Calculated properties

bare (100)-oriented Si substrate with p(2×2)-ordered buckled dimers vs. an a-HfO$_{2}$ substrate with 6.7 surface OH groups/nm², initial uptake of SiH3Cl with no inhibitor, precursor supplied at 10 Pa by transition-state theory on r²SCAN+rVV10 (no better than guessing on published processes) (remark: this method missed its lab check on sticking probabilities; first steps on ideal surfaces, not a film's selectivity; one patch of a glass that a learned potential made; the limits are for a further step that takes 1 s or no time; this approach missed its lab check on selectivity; uptake on HfO2 may be too low) => lower limit of log10 of the uptake rate on bare Si over that on HfO2 (400 °C) -0.4, lower limit of log10 of the uptake rate on bare Si over that on HfO2 (500 °C) -0.4, lower limit of log10 of the uptake rate on bare Si over that on HfO2 (600 °C) -0.8, upper limit of log10 of the uptake rate on bare Si over that on HfO2 (400 °C) 4.1, upper limit of log10 of the uptake rate on bare Si over that on HfO2 (500 °C) 4.2, upper limit of log10 of the uptake rate on bare Si over that on HfO2 (600 °C) 3.3